Mn on Ti sites of the (101) twin boundary in the C54 polymorph of TiSi$_2$ (2.49 solute atoms per nm², with a the shortest axis and c the longest) was studied in DFT (LDA) (remark: the functionals differ on the solute's moment), where its magnetic moment at the Mn solute site equals 0.28 μ_B.

Mn at the Σ5 twist boundary on the (001) plane of bcc Mo (substituting for Mo, 2.01 solute atoms per nm²) was studied in DFT (LDA) (remark: the functionals differ on the solute's moment), where its magnetic moment at the Mn solute site equals 0.00 μ_B.